Relaxed structures from a DFT study of the etch step (*N)Si(OH)3 + H2O(g) + H2O(g) → *NH + H2O(g) + Si(OH)4(g) (H2O breaking the last Si-N back bond, with a second H2O as the proton's relay; once the site has reacted with 2 H2O) on β-Si3N4(0001) with 6.0 OH and 6.0 NH per nm²

They can include metastable forms, forms that only their symmetry keeps from distorting, and reference structures, such as a clean host or a free molecule. Many lattices were held, and may come from another functional. Learned potentials proposed many of the starting structures, and made any amorphous part.

A slab (40 H, 60 N, 11 O and 45 Si atoms), relaxed in r2SCAN+rVV10 with the first 60 atoms held:
156
Lattice="13.1581 0 0 -6.5791 11.3953 0 0 0 22.5" pbc="T T F"
H 10.907 0.976 6
H 6.859 1.361 6
H 1.971 1.461 6
H 4.328 4.775 6
H 0.28 5.159 6
H 8.55 5.26 6
H -2.251 8.573 6
H 6.859 8.958 6
H 1.971 9.058 6
H 4.546 1.866 6.36
H -0.657 2.727 6.36
H 9.269 3.005 6.359
H -2.033 5.664 6.36
H 5.922 6.525 6.36
H 2.689 6.803 6.359
H 4.546 9.463 6.36
H -0.657 10.323 6.36
H -3.89 10.602 6.359
N 8.772 0 7.197
Si 10.487 0.212 7.197
Si 7.731 1.379 7.197
Si 1.52 2.207 7.197
N -0.203 2.392 7.197
N 4.609 2.426 7.197
N 8.752 2.779 7.197
N 2.193 3.798 7.197
Si 3.908 4.011 7.197
Si 1.152 5.177 7.197
Si 8.099 6.006 7.197
N -1.97 6.225 7.197
N 6.376 6.191 7.197
N 2.173 6.577 7.197
N -4.386 7.597 7.197
Si -2.672 7.809 7.197
Si 7.731 8.975 7.197
Si 1.52 9.804 7.197
N -0.203 9.989 7.197
N 4.609 10.023 7.197
N -4.406 10.375 7.197
N 4.386 0 8.649
N 10.985 1.02 8.649
N 1.97 1.372 8.649
N 6.783 1.406 8.649
Si 5.059 1.591 8.649
Si -1.152 2.42 8.649
Si 9.251 3.586 8.649
N -2.193 3.799 8.649
N 4.406 4.818 8.649
N 0.203 5.205 8.649
N 8.549 5.171 8.649
Si -1.52 5.389 8.649
Si 5.427 6.218 8.649
Si 2.672 7.384 8.649
N 4.386 7.597 8.649
N -2.173 8.617 8.649
N 1.97 8.969 8.649
N 6.782 9.003 8.649
Si 5.059 9.188 8.649
Si -1.152 10.017 8.649
Si -3.908 11.183 8.649
N 8.792 0.004 10.136
Si 10.515 0.201 10.116
Si 7.747 1.389 10.095
Si 1.504 2.202 10.092
N -0.218 2.402 10.109
N 4.636 2.42 10.097
N 8.763 2.792 10.097
N 2.191 3.787 10.144
Si 3.91 3.996 10.11
Si 1.156 5.176 10.105
Si 8.078 6.003 10.101
N -1.954 6.231 10.086
N 6.346 6.163 10.109
N 2.174 6.583 10.091
N 8.763 7.592 10.108
Si -2.677 7.808 10.092
Si 7.739 8.981 10.097
Si 1.516 9.808 10.098
N -0.209 9.994 10.094
N 4.621 10.004 10.104
N -4.387 10.371 10.09
N 1.988 1.318 11.463
N 6.816 1.418 11.55
Si 9.241 3.625 11.549
N 8.548 5.195 11.545
Si -1.51 5.414 11.544
Si 2.674 7.392 11.543
N -2.201 8.63 11.531
N 1.955 8.966 11.545
N 6.804 9.025 11.55
Si -3.881 11.163 11.55
N 11.05 0.987 11.597
Si 5.095 1.586 11.553
Si -1.171 2.447 11.553
N -2.206 3.824 11.581
N 4.337 4.79 11.594
N 0.218 5.187 11.564
Si 5.407 6.166 11.583
N 4.388 7.573 11.638
Si 5.088 9.151 11.553
Si -1.153 9.997 11.557
N -2.167 11.391 11.665
H 2.312 1.989 12.154
N 4.547 2.438 12.935
N 8.782 2.724 12.943
N 6.436 6.167 12.931
N -2.003 6.291 12.905
N 2.207 6.499 12.937
Si 10.497 0.169 13.038
Si 7.756 1.358 13.009
Si 1.138 5.171 13.039
Si 8.128 6.017 13.025
Si -2.692 7.83 13.002
Si 7.723 8.946 13.027
Si 1.548 9.803 13.013
N -0.15 10.005 12.961
N 4.56 9.983 12.964
N -4.404 10.342 12.977
N -0.374 2.691 13.147
Si 3.818 3.98 13.053
N -4.383 7.606 13.138
N 2.215 11.387 13.161
N 2.094 3.746 13.346
H -0.678 3.634 13.391
H 4.125 1.827 13.639
H 2.976 6.441 13.603
H 4.079 9.352 13.606
H -0.47 10.705 13.631
H -0.996 2.135 13.747
H 9.464 2.795 13.693
H -3.645 10.255 13.655
H -1.751 5.867 13.792
H 5.964 6.358 13.808
H 1.238 0.155 13.953
H 6.034 1.981 14.203
H 1.831 8.014 14.238
H 5.991 9.538 14.205
O 6.766 1.349 14.312
Si 1.357 2.431 14.334
O 4.373 4.876 14.329
O 0.122 5.378 14.309
O -2.222 8.682 14.317
H -1.289 8.943 14.256
O 2.061 8.956 14.314
O 6.767 8.969 14.343
O 0.738 0.864 14.424
O 11.066 0.897 14.402
H 8.226 4.313 14.395
O 8.589 5.206 14.365
H 11.984 0.623 14.617
O 2.874 2.004 14.999
H 0.242 4.742 15.046
H 4.002 4.572 15.165
H 2.801 1.238 15.576
O 0.583 3.202 15.604
H 0.226 2.626 16.284

A slab (40 H, 60 N, 11 O and 45 Si atoms), relaxed in r2SCAN+rVV10 with the first 60 atoms held:
156
Lattice="13.1581 0 0 -6.5791 11.3953 0 0 0 22.5" pbc="T T F"
H 10.907 0.976 6
H 6.859 1.361 6
H 1.971 1.461 6
H 4.328 4.775 6
H 0.28 5.159 6
H 8.55 5.26 6
H -2.251 8.573 6
H 6.859 8.958 6
H 1.971 9.058 6
H 4.546 1.866 6.36
H -0.657 2.727 6.36
H 9.269 3.005 6.359
H -2.033 5.664 6.36
H 5.922 6.525 6.36
H 2.689 6.803 6.359
H 4.546 9.463 6.36
H -0.657 10.323 6.36
H -3.89 10.602 6.359
N 8.772 0 7.197
Si 10.487 0.212 7.197
Si 7.731 1.379 7.197
Si 1.52 2.207 7.197
N -0.203 2.392 7.197
N 4.609 2.426 7.197
N 8.752 2.779 7.197
N 2.193 3.798 7.197
Si 3.908 4.011 7.197
Si 1.152 5.177 7.197
Si 8.099 6.006 7.197
N -1.97 6.225 7.197
N 6.376 6.191 7.197
N 2.173 6.577 7.197
N -4.386 7.597 7.197
Si -2.672 7.809 7.197
Si 7.731 8.975 7.197
Si 1.52 9.804 7.197
N -0.203 9.989 7.197
N 4.609 10.023 7.197
N -4.406 10.375 7.197
N 4.386 0 8.649
N 10.985 1.02 8.649
N 1.97 1.372 8.649
N 6.783 1.406 8.649
Si 5.059 1.591 8.649
Si -1.152 2.42 8.649
Si 9.251 3.586 8.649
N -2.193 3.799 8.649
N 4.406 4.818 8.649
N 0.203 5.205 8.649
N 8.549 5.171 8.649
Si -1.52 5.389 8.649
Si 5.427 6.218 8.649
Si 2.672 7.384 8.649
N 4.386 7.597 8.649
N -2.173 8.617 8.649
N 1.97 8.969 8.649
N 6.782 9.003 8.649
Si 5.059 9.188 8.649
Si -1.152 10.017 8.649
Si -3.908 11.183 8.649
N 8.788 0.005 10.128
Si 10.509 0.202 10.111
Si 7.746 1.392 10.095
Si 1.513 2.205 10.088
N -0.214 2.405 10.108
N 4.629 2.42 10.092
N 8.772 2.792 10.101
N 2.193 3.79 10.137
Si 3.913 3.999 10.107
Si 1.16 5.179 10.105
Si 8.072 5.999 10.105
N -1.961 6.22 10.092
N 6.343 6.171 10.111
N 2.178 6.586 10.095
N 8.761 7.587 10.116
Si -2.678 7.803 10.092
Si 7.738 8.982 10.098
Si 1.513 9.808 10.097
N -0.212 9.993 10.095
N 4.62 10.007 10.104
N -4.385 10.367 10.087
N 1.977 1.315 11.457
N 6.809 1.43 11.542
Si -1.165 2.43 11.543
N -2.201 8.624 11.53
N 1.948 8.966 11.543
Si -3.879 11.167 11.544
N 11.042 0.99 11.59
Si 5.089 1.6 11.555
Si 9.243 3.614 11.565
N -2.192 3.81 11.627
N 4.346 4.794 11.579
N 0.223 5.187 11.565
N 8.518 5.176 11.557
Si -1.501 5.409 11.554
Si 5.395 6.177 11.58
Si 2.673 7.396 11.552
N 6.804 9.042 11.556
Si 5.085 9.176 11.564
Si -1.159 9.999 11.556
N 4.413 0.003 11.656
N 4.39 7.592 11.656
H 2.297 1.971 12.164
N 4.564 2.453 12.944
N -2.015 6.285 12.907
Si 10.459 0.194 13.038
Si 7.731 1.356 13.009
N 8.77 2.719 12.959
Si 1.157 5.168 13.039
Si 8.123 6.02 13.031
N 6.41 6.207 12.969
N 2.207 6.513 12.952
Si -2.699 7.824 13
Si 7.736 8.978 13.025
Si 1.53 9.799 13.008
N -0.169 9.994 12.966
N 4.56 10.018 12.98
N -4.356 10.332 12.978
Si 3.8 3.983 13.056
N 8.76 7.611 13.144
N 2.183 11.383 13.125
N -0.338 2.618 13.175
N 2.092 3.741 13.337
H -0.552 3.6 13.391
H 4.04 1.821 13.567
H 2.982 6.424 13.611
H 6.093 6.903 13.645
H 4.069 9.385 13.615
H -3.551 10.151 13.583
H -0.477 10.706 13.63
H -1.072 2.143 13.733
H 9.488 2.712 13.68
H -1.818 5.836 13.795
H 2.31 0.454 14.103
H 5.981 1.932 14.19
H 5.255 5.146 14.219
H 1.856 8.023 14.25
H 5.997 9.582 14.183
O 6.739 1.327 14.304
O 2.56 1.371 14.339
Si 1.234 2.373 14.291
H 8.332 4.269 14.333
O 4.329 4.869 14.331
O 0.087 5.298 14.28
O -2.237 8.68 14.314
H -1.307 8.954 14.253
O 2.064 8.971 14.312
O 6.748 8.976 14.325
O 10.905 1.022 14.373
O 8.593 5.2 14.359
H 11.814 0.829 14.75
O 0.231 1.012 14.913
H 0.39 4.768 15.053
H 0.717 0.385 15.457
O 0.998 3.307 15.66
H 0.505 2.834 16.338

A slab (40 H, 60 N, 11 O and 45 Si atoms), relaxed in r2SCAN+rVV10 with the first 60 atoms held:
156
Lattice="13.1581 0 0 -6.5791 11.3953 0 0 0 22.5" pbc="T T F"
H 10.907 0.976 6
H 6.859 1.361 6
H 1.971 1.461 6
H 4.328 4.775 6
H 0.28 5.159 6
H 8.55 5.26 6
H -2.251 8.573 6
H 6.859 8.958 6
H 1.971 9.058 6
H 4.546 1.866 6.36
H -0.657 2.727 6.36
H 9.269 3.005 6.359
H -2.033 5.664 6.36
H 5.922 6.525 6.36
H 2.689 6.803 6.359
H 4.546 9.463 6.36
H -0.657 10.323 6.36
H -3.89 10.602 6.359
N 8.772 0 7.197
Si 10.487 0.212 7.197
Si 7.731 1.379 7.197
Si 1.52 2.207 7.197
N -0.203 2.392 7.197
N 4.609 2.426 7.197
N 8.752 2.779 7.197
N 2.193 3.798 7.197
Si 3.908 4.011 7.197
Si 1.152 5.177 7.197
Si 8.099 6.006 7.197
N -1.97 6.225 7.197
N 6.376 6.191 7.197
N 2.173 6.577 7.197
N -4.386 7.597 7.197
Si -2.672 7.809 7.197
Si 7.731 8.975 7.197
Si 1.52 9.804 7.197
N -0.203 9.989 7.197
N 4.609 10.023 7.197
N -4.406 10.375 7.197
N 4.386 0 8.649
N 10.985 1.02 8.649
N 1.97 1.372 8.649
N 6.783 1.406 8.649
Si 5.059 1.591 8.649
Si -1.152 2.42 8.649
Si 9.251 3.586 8.649
N -2.193 3.799 8.649
N 4.406 4.818 8.649
N 0.203 5.205 8.649
N 8.549 5.171 8.649
Si -1.52 5.389 8.649
Si 5.427 6.218 8.649
Si 2.672 7.384 8.649
N 4.386 7.597 8.649
N -2.173 8.617 8.649
N 1.97 8.969 8.649
N 6.782 9.003 8.649
Si 5.059 9.188 8.649
Si -1.152 10.017 8.649
Si -3.908 11.183 8.649
N 8.792 0.005 10.136
Si 10.515 0.205 10.117
Si 7.745 1.389 10.096
Si 1.507 2.204 10.091
N -0.218 2.405 10.114
N 4.635 2.415 10.097
N 8.763 2.79 10.097
N 2.194 3.788 10.14
Si 3.914 3.993 10.107
Si 1.159 5.177 10.105
Si 8.072 6 10.102
N -1.96 6.229 10.086
N 6.343 6.168 10.109
N 2.178 6.584 10.092
N 8.763 7.586 10.112
Si -2.678 7.807 10.091
Si 7.741 8.979 10.093
Si 1.517 9.808 10.099
N -0.209 9.991 10.095
N 4.623 10.007 10.103
N -4.385 10.368 10.088
N 1.997 1.319 11.459
Si -1.508 5.416 11.543
Si 2.675 7.392 11.548
N -2.202 8.626 11.532
N 1.958 8.967 11.545
N 6.805 9.025 11.545
Si -3.873 11.164 11.542
N 11.05 0.994 11.597
N 6.816 1.423 11.552
Si 5.093 1.588 11.56
Si -1.173 2.455 11.559
Si 9.236 3.619 11.553
N 10.945 3.828 11.578
N 4.356 4.779 11.583
N 0.218 5.191 11.561
N 8.508 5.176 11.555
Si 5.398 6.168 11.579
N 4.392 7.58 11.646
Si 5.088 9.16 11.552
Si -1.15 9.993 11.559
N -2.162 11.388 11.663
H 2.34 1.989 12.143
N 4.545 2.436 12.943
N -2.007 6.285 12.907
N 2.212 6.5 12.939
Si 10.498 0.176 13.041
Si 7.752 1.353 13.013
N 8.781 2.723 12.954
Si 1.145 5.17 13.037
Si 8.123 6.011 13.033
N 6.41 6.201 12.973
Si -2.694 7.824 13.002
Si 7.735 8.952 13.012
Si 1.551 9.802 13.013
N -0.148 9.999 12.962
N 4.565 9.991 12.965
N -4.388 10.334 12.968
Si 3.81 3.979 13.062
N 8.768 7.6 13.136
N -0.401 2.735 13.173
N 2.215 11.387 13.153
N 2.093 3.739 13.316
H -0.697 3.688 13.39
H 4.114 1.832 13.65
H 2.976 6.426 13.612
H 6.096 6.905 13.642
H 4.08 9.362 13.607
H -3.632 10.251 13.649
H -0.468 10.697 13.634
H 9.493 2.749 13.68
H -1.044 2.198 13.774
H -1.737 5.869 13.792
H 1.228 0.136 13.854
H 6.027 1.959 14.226
H 5.254 5.162 14.211
H 6.006 9.546 14.206
O 0.674 0.839 14.264
O 6.765 1.331 14.314
Si 1.296 2.411 14.276
O 4.335 4.865 14.336
O 0.128 5.367 14.307
H 1.846 8.02 14.258
O -2.233 8.677 14.317
H -1.299 8.935 14.269
O 6.754 8.932 14.314
O 2.074 8.962 14.314
O 11.044 0.921 14.398
H 8.315 4.27 14.351
O 8.59 5.196 14.363
H 11.968 0.67 14.621
O 2.784 1.939 14.974
H 0.253 4.693 15.017
H 2.685 1.125 15.478
O 0.505 3.137 15.572
H 1.029 3.095 16.377

A slab (40 H, 60 N, 11 O and 45 Si atoms), relaxed in r2SCAN+rVV10 with the first 60 atoms held:
156
Lattice="13.1581 0 0 -6.5791 11.3953 0 0 0 22.5" pbc="T T F"
H 10.91 0.98 6
H 6.86 1.36 6
H 1.97 1.46 6
H 4.33 4.77 6
H 0.28 5.16 6
H 8.55 5.26 6
H -2.25 8.57 6
H 6.86 8.96 6
H 1.97 9.06 6
H 4.55 1.87 6.36
H -0.66 2.73 6.36
H 9.27 3 6.36
H -2.03 5.66 6.36
H 5.92 6.52 6.36
H 2.69 6.8 6.36
H 4.55 9.46 6.36
H -0.66 10.32 6.36
H -3.89 10.6 6.36
N 8.77 0 7.2
Si 10.49 0.21 7.2
Si 7.73 1.38 7.2
Si 1.52 2.21 7.2
N -0.2 2.39 7.2
N 4.61 2.43 7.2
N 8.75 2.78 7.2
N 2.19 3.8 7.2
Si 3.91 4.01 7.2
Si 1.15 5.18 7.2
Si 8.1 6.01 7.2
N -1.97 6.22 7.2
N 6.38 6.19 7.2
N 2.17 6.58 7.2
N 8.768 7.6 7.2
Si -2.67 7.81 7.2
Si 7.73 8.98 7.2
Si 1.52 9.8 7.2
N -0.2 9.99 7.2
N 4.61 10.02 7.2
N -4.41 10.38 7.2
N 4.39 0 8.65
N 10.98 1.02 8.65
N 1.97 1.37 8.65
N 6.78 1.41 8.65
Si 5.06 1.59 8.65
Si -1.15 2.42 8.65
Si 9.25 3.59 8.65
N -2.19 3.8 8.65
N 4.41 4.82 8.65
N 0.2 5.2 8.65
N 8.55 5.17 8.65
Si -1.52 5.39 8.65
Si 5.43 6.22 8.65
Si 2.67 7.38 8.65
N 4.39 7.6 8.65
N -2.17 8.62 8.65
N 1.97 8.97 8.65
N 6.78 9 8.65
Si 5.06 9.19 8.65
Si -1.15 10.02 8.65
Si -3.91 11.18 8.65
N 8.763 0.002 10.111
Si 10.482 0.193 10.093
Si 7.739 1.398 10.097
Si 1.502 2.209 10.093
N -0.223 2.391 10.1
N 4.628 2.422 10.097
N 8.765 2.797 10.101
Si 3.915 4.002 10.11
Si 1.159 5.186 10.114
Si 8.092 6.008 10.097
N -1.936 6.212 10.11
N 6.362 6.184 10.098
N 2.178 6.589 10.098
N -4.379 7.595 10.115
Si -2.658 7.797 10.103
Si 7.74 8.982 10.102
Si 1.502 9.811 10.094
N -0.22 9.995 10.099
N 4.615 10.008 10.098
N -4.386 10.375 10.098
N 2.194 3.797 10.169
N 10.965 0.991 11.537
N 2.02 1.344 11.467
N 6.798 1.44 11.549
Si -1.191 2.39 11.549
N 8.569 5.195 11.538
Si 2.677 7.421 11.543
N 1.939 8.979 11.544
Si 5.081 1.59 11.555
Si 9.246 3.612 11.564
N 4.378 4.818 11.573
N 0.246 5.199 11.597
Si -1.49 5.378 11.573
Si 5.424 6.219 11.563
N 4.39 7.608 11.64
N -2.151 8.594 11.552
N 6.807 9.033 11.554
Si 5.089 9.194 11.567
Si -1.15 10.001 11.568
Si -3.889 11.17 11.561
N -2.188 3.798 11.664
N -2.172 11.392 11.673
H 2.355 1.988 12.179
H 0.611 1.831 12.903
N 4.518 2.451 12.946
N 6.46 6.234 12.9
N 2.218 6.546 12.95
Si 10.455 0.227 13.021
Si 7.727 1.368 13.015
N -0.284 2.292 12.99
N 8.753 2.743 12.969
Si 8.131 6.038 13
N -2.007 6.241 12.982
Si -2.677 7.835 13.026
Si 7.729 8.965 13.035
Si 1.54 9.816 13.015
N -0.162 10.009 12.977
N 4.565 10.053 12.963
N -4.42 10.363 12.98
N 8.756 0.003 13.139
Si 3.944 4.066 13.063
Si 1.176 5.199 13.078
N -4.366 7.617 13.144
N 2.242 3.901 13.543
H 4.046 1.806 13.582
H 9.523 2.642 13.634
H -0.251 3.096 13.598
H -2.533 5.625 13.607
H 3.004 6.485 13.597
H -0.464 10.734 13.63
H 4.149 9.426 13.652
H -3.695 10.333 13.698
H 5.985 6.395 13.781
H -0.665 5.867 14.067
H 11.759 1.505 14.18
H 6 1.974 14.218
H 8.432 4.261 14.241
H -1.282 9.008 14.233
O 10.877 1.094 14.331
O 6.727 1.335 14.307
O 4.596 4.958 14.276
O 8.651 5.206 14.309
O 0.123 5.327 14.33
H 1.867 8.038 14.25
O -2.194 8.683 14.33
O 2.066 8.986 14.32
H 6.074 9.622 14.305
H 1.784 0.717 14.362
O 6.783 8.963 14.359
O 2.385 1.373 14.744
Si 2.032 2.949 14.987
H 4.281 4.643 15.143
H 0.184 3.964 15.585
O 0.58 3.081 15.681
O 3.245 3.445 15.991
H 3.387 2.931 16.791

A slab (40 H, 60 N, 11 O and 45 Si atoms), relaxed in r2SCAN+rVV10 with the first 60 atoms held:
156
Lattice="13.1581 0 0 -6.5791 11.3953 0 0 0 22.5" pbc="T T F"
H 10.91 0.98 6
H 6.86 1.36 6
H 1.97 1.46 6
H 4.33 4.77 6
H 0.28 5.16 6
H 8.55 5.26 6
H -2.25 8.57 6
H 6.86 8.96 6
H 1.97 9.06 6
H 4.55 1.87 6.36
H -0.66 2.73 6.36
H 9.27 3 6.36
H -2.03 5.66 6.36
H 5.92 6.52 6.36
H 2.69 6.8 6.36
H 4.55 9.46 6.36
H -0.66 10.32 6.36
H -3.89 10.6 6.36
N 8.77 0 7.2
Si 10.49 0.21 7.2
Si 7.73 1.38 7.2
Si 1.52 2.21 7.2
N -0.2 2.39 7.2
N 4.61 2.43 7.2
N 8.75 2.78 7.2
N 2.19 3.8 7.2
Si 3.91 4.01 7.2
Si 1.15 5.18 7.2
Si 8.1 6.01 7.2
N -1.97 6.22 7.2
N 6.38 6.19 7.2
N 2.17 6.58 7.2
N 8.768 7.6 7.2
Si -2.67 7.81 7.2
Si 7.73 8.98 7.2
Si 1.52 9.8 7.2
N -0.2 9.99 7.2
N 4.61 10.02 7.2
N -4.41 10.38 7.2
N 4.39 0 8.65
N 10.98 1.02 8.65
N 1.97 1.37 8.65
N 6.78 1.41 8.65
Si 5.06 1.59 8.65
Si -1.15 2.42 8.65
Si 9.25 3.59 8.65
N -2.19 3.8 8.65
N 4.41 4.82 8.65
N 0.2 5.2 8.65
N 8.55 5.17 8.65
Si -1.52 5.39 8.65
Si 5.43 6.22 8.65
Si 2.67 7.38 8.65
N 4.39 7.6 8.65
N -2.17 8.62 8.65
N 1.97 8.97 8.65
N 6.78 9 8.65
Si 5.06 9.19 8.65
Si -1.15 10.02 8.65
Si -3.91 11.18 8.65
N 8.772 0.001 10.109
Si 10.491 0.198 10.098
Si 7.741 1.391 10.095
Si 1.494 2.205 10.101
N -0.229 2.406 10.105
N 4.627 2.418 10.094
N 8.758 2.797 10.1
Si 3.916 3.998 10.11
Si 1.16 5.183 10.114
Si 8.083 6.006 10.097
N -1.942 6.215 10.105
N 6.356 6.191 10.101
N 2.185 6.585 10.097
N -4.382 7.591 10.119
Si -2.66 7.797 10.099
Si 7.744 8.984 10.098
Si 1.507 9.81 10.094
N -0.216 9.989 10.098
N 4.62 10.011 10.1
N -4.375 10.367 10.096
N 2.195 3.794 10.171
N 10.983 0.994 11.547
N 1.975 1.32 11.47
N 6.8 1.422 11.543
Si 5.082 1.581 11.546
Si 2.677 7.414 11.547
N 1.944 8.972 11.541
Si -1.192 2.413 11.564
Si 9.233 3.61 11.562
N 10.948 3.815 11.636
N 4.394 4.807 11.573
N 0.244 5.202 11.591
N 8.515 5.182 11.551
Si -1.489 5.38 11.564
Si 5.41 6.218 11.559
N 4.396 7.614 11.649
N -2.155 8.589 11.551
N 6.815 9.045 11.558
Si 5.092 9.204 11.568
Si -1.148 9.993 11.565
Si -3.884 11.177 11.557
N -2.168 11.383 11.661
H 2.11 1.936 12.268
N 4.543 2.449 12.917
N 2.221 6.528 12.944
Si 10.453 0.227 13.023
Si 7.725 1.356 13.009
N -0.371 2.45 13.042
N 8.742 2.741 12.972
Si 8.122 6.041 13.008
N -2.017 6.237 12.974
N 6.421 6.261 12.959
Si -2.681 7.825 13.018
Si 7.749 8.994 13.029
Si 1.542 9.806 13.011
N -0.163 9.992 12.977
N 4.571 10.056 12.967
N -4.367 10.363 12.999
Si 3.936 4.039 13.069
Si 1.186 5.17 13.072
N -4.378 7.619 13.14
N 2.177 11.388 13.118
H 0.366 1.826 13.344
N 2.258 3.889 13.545
H 9.518 2.621 13.629
H -0.448 3.264 13.637
H -2.526 5.617 13.609
H 2.994 6.475 13.607
H 6.128 7.003 13.599
H -3.586 10.225 13.644
H -0.465 10.713 13.636
H 4.273 1.841 13.684
H 4.149 9.43 13.654
H 5.47 5.246 14.088
H -0.654 5.873 14.06
H 11.672 1.583 14.206
H 8.47 4.244 14.212
H -1.295 8.993 14.245
H 2.022 0.61 14.266
O 10.838 1.087 14.347
O 6.758 1.288 14.326
O 4.592 4.873 14.324
O 8.639 5.199 14.307
O 0.123 5.32 14.314
H 1.866 8.037 14.269
O -2.214 8.682 14.323
O 6.77 8.924 14.332
O 2.077 8.983 14.316
H 6.094 9.619 14.341
H 6.109 1.998 14.402
O 1.567 1.366 14.661
Si 2.088 2.875 14.989
O 3.57 2.667 15.645
H 0.549 4.293 15.714
H 4.069 3.478 15.809
O 1.005 3.489 16.008

A slab (44 H, 60 N, 13 O and 45 Si atoms), relaxed in r2SCAN+rVV10 with the first 60 atoms held:
162
Lattice="13.1581 0 0 -6.5791 11.3953 0 0 0 27.5" pbc="T T F"
H 10.91 0.98 6
H 6.86 1.36 6
H 1.97 1.46 6
H 4.33 4.77 6
H 0.28 5.16 6
H 8.55 5.26 6
H -2.25 8.57 6
H 6.86 8.96 6
H 1.97 9.06 6
H 4.55 1.87 6.36
H -0.66 2.73 6.36
H 9.27 3 6.36
H -2.03 5.66 6.36
H 5.92 6.52 6.36
H 2.69 6.8 6.36
H 4.55 9.46 6.36
H -0.66 10.32 6.36
H -3.89 10.6 6.36
N 8.77 0 7.2
Si 10.49 0.21 7.2
Si 7.73 1.38 7.2
Si 1.52 2.21 7.2
N -0.2 2.39 7.2
N 4.61 2.43 7.2
N 8.75 2.78 7.2
N 2.19 3.8 7.2
Si 3.91 4.01 7.2
Si 1.15 5.18 7.2
Si 8.1 6.01 7.2
N -1.97 6.22 7.2
N 6.38 6.19 7.2
N 2.17 6.58 7.2
N 8.768 7.6 7.2
Si -2.67 7.81 7.2
Si 7.73 8.98 7.2
Si 1.52 9.8 7.2
N -0.2 9.99 7.2
N 4.61 10.02 7.2
N -4.41 10.38 7.2
N 4.39 0 8.65
N 10.98 1.02 8.65
N 1.97 1.37 8.65
N 6.78 1.41 8.65
Si 5.06 1.59 8.65
Si -1.15 2.42 8.65
Si 9.25 3.59 8.65
N -2.19 3.8 8.65
N 4.41 4.82 8.65
N 0.2 5.2 8.65
N 8.55 5.17 8.65
Si -1.52 5.39 8.65
Si 5.43 6.22 8.65
Si 2.67 7.38 8.65
N 4.39 7.6 8.65
N -2.17 8.62 8.65
N 1.97 8.97 8.65
N 6.78 9 8.65
Si 5.06 9.19 8.65
Si -1.15 10.02 8.65
Si -3.91 11.18 8.65
N 8.766 0.01 10.113
Si 10.486 0.203 10.098
Si 7.734 1.401 10.098
Si 1.502 2.21 10.099
N -0.223 2.403 10.099
N 4.624 2.42 10.09
N 8.765 2.797 10.101
Si 3.918 3.999 10.117
Si 1.161 5.186 10.116
Si 8.085 6.002 10.098
N -1.939 6.208 10.11
N 6.357 6.185 10.101
N 2.18 6.594 10.1
N -4.38 7.586 10.124
Si -2.657 7.792 10.101
Si 7.744 8.977 10.095
Si 1.506 9.818 10.092
N -0.217 9.99 10.098
N 4.616 10.014 10.097
N -4.38 10.361 10.09
N 2.197 3.801 10.172
N 10.984 0.996 11.546
N 1.997 1.324 11.454
N 6.786 1.446 11.545
Si 5.06 1.576 11.547
N 8.528 5.173 11.549
Si 2.67 7.433 11.543
N 1.95 8.996 11.543
N 6.806 9.02 11.548
Si -1.164 2.399 11.567
Si 9.251 3.602 11.565
N 4.395 4.803 11.59
N 0.255 5.201 11.6
Si -1.48 5.373 11.57
Si 5.404 6.22 11.553
N 4.39 7.616 11.645
N -2.15 8.582 11.553
Si 5.088 9.203 11.561
Si -1.153 9.992 11.564
Si -3.897 11.169 11.553
N -2.187 3.8 11.661
N -2.177 11.374 11.653
H 2.128 1.892 12.287
N 4.479 2.405 12.933
N 6.429 6.265 12.943
N 2.196 6.581 12.943
Si 10.456 0.234 13.022
Si 7.712 1.371 13.012
N -0.28 2.385 13.012
N 8.753 2.741 12.974
Si 8.131 6.028 13.004
N -2.024 6.234 12.973
Si -2.684 7.831 13.024
Si 7.743 8.972 13.016
Si 1.539 9.824 13.015
N -0.165 10.002 12.978
N 4.567 10.054 12.969
N -4.407 10.336 12.957
N 8.754 0.013 13.131
Si 3.946 4.026 13.098
Si 1.197 5.203 13.084
H 0.514 1.791 13.205
N -4.378 7.604 13.151
H 3.897 1.779 13.502
H 9.531 2.612 13.626
H -2.537 5.611 13.601
H 2.935 6.59 13.645
H 6.139 7.006 13.585
H 4.107 9.427 13.632
H -0.469 10.733 13.624
H -0.355 3.135 13.684
N 2.292 3.994 13.663
H -3.739 10.406 13.719
H 5.623 5.178 13.932
H -0.692 5.891 14.006
H 5.92 1.927 14.128
H 11.735 1.531 14.222
H 8.454 4.222 14.194
H -1.288 9.003 14.221
H 6.031 9.575 14.229
O 10.868 1.089 14.345
O 6.694 1.35 14.289
O 4.794 4.766 14.296
O 8.617 5.178 14.309
O 0.093 5.356 14.299
H 1.908 8.088 14.348
O -2.194 8.664 14.335
O 6.749 8.923 14.317
O 2.085 9.039 14.34
O 2.321 1.538 14.471
H 1.867 0.821 14.925
Si 2.059 3.079 15.202
H 4.182 5.859 15.383
O 0.539 2.647 15.706
H 0.959 5.23 15.714
O 3.586 6.533 15.8
H 3.921 2.304 16.124
O 3.371 3.087 16.201
O 1.667 4.769 16.223
H 2.43 5.402 16.266
H 0.168 3.199 16.399
H 4.106 7.018 16.448
